{"formula": "amorphous In-Zn mixed oxide with a molar In-to-Zn ratio of 1:5", "case": "O atom (of those within 4 Å) whose 1s level changes most at an O vacancy (charge +2)", "xc": "r2SCAN with half a core hole", "remark": "such values missed their lab check; a learned potential made the glass; some sites aren't minima in HSE06; some sites include a lasting rearrangement of the glass", "mean O K-edge absorption onset over 25 sites (cross-section threshold 0.25 Mb, 1 eV broadening, calibrated to the measured ZnO peak) [eV]": 531.49, "onset energy E_onset of the O K absorption edge at 0.25 Mb (smallest of 25 site values, 1 eV broadening, calibrated against the measured ZnO peak) [eV]": 529.83, "25-site maximum of the O K-shell photoabsorption threshold Eth (0.25 Mb crossing, 1 eV smearing, calibrated to the experimental ZnO peak position) [eV]": 532.09, "spread (1 s.d.) of the X-ray absorption onset at the oxygen K edge among 25 sites [eV]": 0.47, "O K-edge XANES onset at 0.25 Mb (mean of the 3 sites with 2 In and 2 Zn nearest neighbours, broadened by 1 eV, energy scale aligned to the measured ZnO peak) [eV]": 531.28, "O K-edge XANES onset at 0.25 Mb (mean of the 11 sites with 1 In and 3 Zn nearest neighbours, broadened by 1 eV, energy scale aligned to the measured ZnO peak) [eV]": 531.33}
{"formula": "amorphous In-Zn mixed oxide with a molar In-to-Zn ratio of 1:2", "case": "O atom (neighbours Zn at 1.92 Å (which has 4 O), Zn at 1.99 Å (4 O), Zn at 2.06 Å (4 O), In at 2.28 Å (6 O)), melt-quench model no. 5, without defects, 1 eV smearing, energy calibration from the experimental ZnO peak position", "xc": "r2SCAN with a full core hole", "remark": "such values missed their lab check; a learned potential made the glass", "O K-edge XANES onset energy at σ = 0.25 Mb [eV]": 531.89, "normalized first moment of the O K-edge XAS spectrum over 528–548 eV [eV]": 538.33, "oxygen K-edge absorption peak energy (1st of 3 peaks) [eV]": 534.5, "O K-edge photoabsorption peak location (no. 2 of 3) [eV]": 538.3, "energy of the 3rd of 3 peaks in the O K-edge XAS spectrum [eV]": 545.5}
{"formula": "amorphous multicomponent oxide with In, Ga and Zn cations in a mole ratio of 2:1:3", "case": "O atom (neighbours Zn at 1.90 Å (which has 4 O), Zn at 1.92 Å (5 O), In at 2.17 Å (6 O), Zn at 2.50 Å (5 O)), melt-quench model no. 1, without defects, 1 eV smearing, energy calibration from the experimental ZnO peak position", "xc": "r2SCAN with a full core hole", "remark": "such values missed their lab check; a learned potential made the glass", "O K-edge XANES onset energy at σ = 0.25 Mb [eV]": 531.35, "normalized first moment of the O K-edge XAS spectrum over 528–548 eV [eV]": 538.75, "oxygen K-edge absorption peak energy (1st of 4 peaks) [eV]": 532.8, "O K-edge photoabsorption peak location (no. 2 of 4) [eV]": 534.7, "energy of the 3rd of 4 peaks in the O K-edge XAS spectrum [eV]": 538.4, "O K-edge XANES peak energy (peak 4 of 4) [eV]": 545.4}
{"formula": "amorphous In-Ga mixed oxide with a molar In-to-Ga ratio of 2:1", "case": "O atom (neighbours In at 2.08 Å (which has 5 O), In at 2.11 Å (5 O), In at 2.18 Å (6 O); 2.24 Å from the defect) at an O vacancy (charge +2; the missing O was bonded to 3 In; nearest metals In at 2.2 Å, In at 2.3 Å, In at 2.5 Å, In at 3.4 Å and In at 3.4 Å), convolved with a 1 eV broadening function, energies calibrated on the observed peak of ZnO", "xc": "r2SCAN with a full core hole", "remark": "such values missed their lab check; a learned potential made the glass", "O K-edge XANES onset energy at σ = 0.25 Mb [eV]": 531.33, "normalized first moment of the O K-edge XAS spectrum over 528–548 eV [eV]": 538.20, "oxygen K-edge absorption peak energy (1st of 3 peaks) [eV]": 533.0, "O K-edge photoabsorption peak location (no. 2 of 3) [eV]": 536.7, "energy of the 3rd of 3 peaks in the O K-edge XAS spectrum [eV]": 540.9}